First-principles data

| crystal | symmetry | case | theory | remark | result |
|---|---|---|---|---|---|
| Hf3SiO8 | No. 121 | - | SevenNet-l3i5+D3(BJ) (machine-learned potential) | doubtful: the cell is unstable against strain in DFT | elastic stiffness constant C11 286.9 GPa; elastic stiffness constant C12 296.1 GPa; elastic stiffness constant C13 142.4 GPa; elastic stiffness constant C33 340.3 GPa; elastic stiffness constant C44 -18.37 GPa |
| GdPtPO | No. 129 | - | SevenNet-0 (machine-learned potential) | doubtful: it relaxed to a cell whose proportions differ from the given one's by over 8% | elastic stiffness constant C11 145.5 GPa; elastic stiffness constant C12 85.17 GPa; elastic stiffness constant C13 54.48 GPa; elastic stiffness constant C33 80.53 GPa; elastic stiffness constant C44 -11.85 GPa |
| Nb2Ti4Cu3 | No. 164 | - | SevenNet-l3i5 (machine-learned potential) | - | elastic stiffness constant C11 158.3 GPa; elastic stiffness constant C12 95.90 GPa; elastic stiffness constant C13 63.01 GPa; elastic stiffness constant C33 219.5 GPa; elastic stiffness constant C44 2.35 GPa |
| Ni2Te | P63/mmc | - | SevenNet-l3i5 (machine-learned potential) | - | elastic stiffness constant C11 162.5 GPa; elastic stiffness constant C12 196.6 GPa; elastic stiffness constant C13 95.09 GPa; elastic stiffness constant C33 140.2 GPa; elastic stiffness constant C44 37.13 GPa |
| SrGeBr6 | No. 225 | - | rev-vdW-DF2 | - | elastic stiffness constant C11 50.17 GPa; elastic stiffness constant C12 3.78 GPa; elastic stiffness constant C44 -0.01 GPa |
| Rb2I3BrF2 | I4mm | on the lattice of Cs2I3BrF2 | PET-MAD-S 1.6 (machine-learned potential) | - | elastic stiffness constant C11 8.29 GPa; elastic stiffness constant C12 7.63 GPa; elastic stiffness constant C13 2.83 GPa; elastic stiffness constant C33 57.69 GPa; elastic stiffness constant C44 -2.54 GPa |
| Ti8Ir | No. 139 | - | PET-OMat-S (machine-learned potential) | - | elastic stiffness constant C11 -3.98 GPa; elastic stiffness constant C12 246.6 GPa; elastic stiffness constant C13 104.3 GPa; elastic stiffness constant C33 145.2 GPa; elastic stiffness constant C44 38.97 GPa |
| NiCu3Al | No. 107 | - | SevenNet-l3i5 (machine-learned potential) | doubtful: the cell is unstable against strain in DFT | elastic stiffness constant C11 112.5 GPa; elastic stiffness constant C12 139.9 GPa; elastic stiffness constant C13 127.2 GPa; elastic stiffness constant C33 186.9 GPa; elastic stiffness constant C44 66.31 GPa |
| Ca3In2O5Se | No. 123 | - | SevenNet-0 (machine-learned potential) | doubtful: the cell is unstable against strain in DFT | elastic stiffness constant C11 111.3 GPa; elastic stiffness constant C12 144.7 GPa; elastic stiffness constant C13 51.80 GPa; elastic stiffness constant C33 85.70 GPa; elastic stiffness constant C44 -28.70 GPa |
| CClSb | No. 107 | - | MACE-MPA-0+D3(BJ) (machine-learned potential) | - | elastic stiffness constant C11 24.09 GPa; elastic stiffness constant C12 3.72 GPa; elastic stiffness constant C13 2.83 GPa; elastic stiffness constant C33 28.46 GPa; elastic stiffness constant C44 -2.98 GPa |
| ZrGe4SiN8 | No. 82 | - | DFT (PBEsol) | doubtful: the cell is unstable against strain in DFT | elastic stiffness constant C11 111.5 GPa; elastic stiffness constant C12 297.5 GPa; elastic stiffness constant C13 147.4 GPa; elastic stiffness constant C33 221.1 GPa; elastic stiffness constant C44 91.65 GPa |
| AgBSe2 | No. 122 | - | DFT (PBEsol) | doubtful: the cell is unstable against strain in DFT | elastic stiffness constant C11 125.7 GPa; elastic stiffness constant C12 75.40 GPa; elastic stiffness constant C13 71.83 GPa; elastic stiffness constant C33 90.27 GPa; elastic stiffness constant C44 -21.76 GPa |
| NaUSe4 | No. 166 | - | DFT (r2SCAN) | doubtful: the cell is unstable against strain in DFT | elastic stiffness constant C11 48.39 GPa; elastic stiffness constant C12 52.00 GPa; elastic stiffness constant C13 24.21 GPa; elastic stiffness constant C33 31.38 GPa; elastic stiffness constant C44 -14.22 GPa |
| V4NbGa3 | No. 139 | - | PET-OMat-S (machine-learned potential) | - | elastic stiffness constant C11 256.3 GPa; elastic stiffness constant C12 31.73 GPa; elastic stiffness constant C13 121.7 GPa; elastic stiffness constant C33 176.1 GPa; elastic stiffness constant C44 86.29 GPa |
| CdZrN2 | No. 141 | - | DFT (r2SCAN) | doubtful: two programs disagree under PBEsol | elastic stiffness constant C11 331.3 GPa; ν (Hill average) 0.290; polycrystalline longitudinal sound velocity 6.387 km s⁻¹ |
| Co2Ru2GeSi | No. 99 | at the lattice parameters of Co2Ni2GeSi | SevenNet-l3i5 (machine-learned potential) | - | elastic stiffness constant C11 199.7 GPa; elastic stiffness constant C12 298.2 GPa; elastic stiffness constant C13 310.4 GPa; elastic stiffness constant C33 534.6 GPa; elastic stiffness constant C44 -270.1 GPa |
| KRhCl6 | No. 148 | - | SevenNet-0 (machine-learned potential) | doubtful: it relaxed to a cell whose proportions differ from the given one's by over 8% | elastic stiffness constant C11 6.92 GPa; elastic stiffness constant C12 6.20 GPa; elastic stiffness constant C13 6.33 GPa; elastic stiffness constant C33 16.16 GPa; elastic stiffness constant C44 1.76 GPa |
| MnNi7 | No. 229 | - | PET-OMat-S (machine-learned potential) | doubtful: the cell is unstable against strain in DFT | elastic stiffness constant C11 136.1 GPa; elastic stiffness constant C12 194.3 GPa; elastic stiffness constant C44 149.4 GPa |
| U2RhTl8 | No. 123 | - | DFT (PBEsol) | doubtful: the cell is unstable against strain in DFT | elastic stiffness constant C11 101.9 GPa; elastic stiffness constant C12 18.86 GPa; elastic stiffness constant C13 51.78 GPa; elastic stiffness constant C33 84.40 GPa; elastic stiffness constant C44 -47.51 GPa |
| Hf7Mo | No. 139 | - | PET-OMat-S (machine-learned potential) | - | elastic stiffness constant C11 133.1 GPa; elastic stiffness constant C12 61.61 GPa; elastic stiffness constant C13 93.73 GPa; elastic stiffness constant C33 104.0 GPa; elastic stiffness constant C44 -166.8 GPa |
| ScAuTe2 | No. 166 | - | MACE-MPA-0 (machine-learned potential) | doubtful: the cell is unstable against strain in DFT | elastic stiffness constant C11 75.78 GPa; elastic stiffness constant C12 48.89 GPa; elastic stiffness constant C13 50.69 GPa; elastic stiffness constant C33 77.25 GPa; elastic stiffness constant C44 -42.61 GPa |
| SrAg2Te2 | No. 164 | - | rev-vdW-DF2 | doubtful: the cell is unstable against strain in DFT | elastic stiffness constant C11 58.23 GPa; elastic stiffness constant C12 40.83 GPa; elastic stiffness constant C13 33.05 GPa; elastic stiffness constant C33 60.36 GPa; elastic stiffness constant C44 -22.82 GPa |
| In4MnPd5 | No. 123 | - | SevenNet-l3i5 (machine-learned potential) | not the ground state | elastic stiffness constant C11 114.2 GPa; elastic stiffness constant C12 115.2 GPa; elastic stiffness constant C13 113.8 GPa; elastic stiffness constant C33 127.8 GPa; elastic stiffness constant C44 28.94 GPa |
| Sn2Pb2SSe3 | No. 156 | - | MACE-MPA-0 (machine-learned potential) | - | elastic stiffness constant C11 34.56 GPa; elastic stiffness constant C12 43.81 GPa; elastic stiffness constant C13 3.64 GPa; elastic stiffness constant C33 54.37 GPa; elastic stiffness constant C44 7.50 GPa |
| Fe3GaZn2 | No. 123 | - | MACE-MPA-0 (machine-learned potential) | doubtful: the cell is unstable against strain in DFT | elastic stiffness constant C11 88.14 GPa; elastic stiffness constant C12 160.6 GPa; elastic stiffness constant C13 122.1 GPa; elastic stiffness constant C33 207.3 GPa; elastic stiffness constant C44 94.94 GPa |
| Sn2Zr2O | No. 123 | - | DFT (r2SCAN) | doubtful: the cell is unstable against strain in DFT | elastic stiffness constant C11 129.5 GPa; elastic stiffness constant C12 183.5 GPa; elastic stiffness constant C13 58.92 GPa; elastic stiffness constant C33 112.8 GPa; elastic stiffness constant C44 -28.74 GPa |
| Mo7Al | No. 225 | - | PET-OMat-S (machine-learned potential) | - | elastic stiffness constant C11 157.1 GPa; elastic stiffness constant C12 221.3 GPa; elastic stiffness constant C44 49.16 GPa |
| LaAu2Cu2 | No. 139 | - | MACE-MPA-0 (machine-learned potential) | - | elastic stiffness constant C11 93.60 GPa; elastic stiffness constant C12 71.88 GPa; elastic stiffness constant C13 81.46 GPa; elastic stiffness constant C33 99.49 GPa; elastic stiffness constant C44 0.08 GPa |
| Mn2CoZn | No. 216 | - | SOGGA | not the ground state | elastic stiffness constant C11 117.1 GPa; elastic stiffness constant C12 116.9 GPa; elastic stiffness constant C44 126.1 GPa; largest atomic spin magnetic moment 3.038 μ_B |
| Ni3CuInBi | P3m1 | - | PET-OMat-S (machine-learned potential) | - | elastic stiffness constant C11 136.6 GPa; elastic stiffness constant C12 121.2 GPa; elastic stiffness constant C13 86.86 GPa; elastic stiffness constant C33 155.5 GPa; elastic stiffness constant C44 -3.52 GPa |
| Zr7Ni6 | No. 166 | - | SevenNet-l3i5 (machine-learned potential) | - | elastic stiffness constant C11 174.4 GPa; elastic stiffness constant C12 92.54 GPa; elastic stiffness constant C13 89.23 GPa; elastic stiffness constant C33 197.9 GPa; elastic stiffness constant C44 -0.08 GPa |
| SrWF6 | R-3m | - | MACE-MPA-0 (machine-learned potential) | doubtful: the cell is unstable against strain in DFT | elastic stiffness constant C11 50.41 GPa; elastic stiffness constant C12 62.54 GPa; elastic stiffness constant C13 36.18 GPa; elastic stiffness constant C33 115.5 GPa; elastic stiffness constant C44 -3.04 GPa |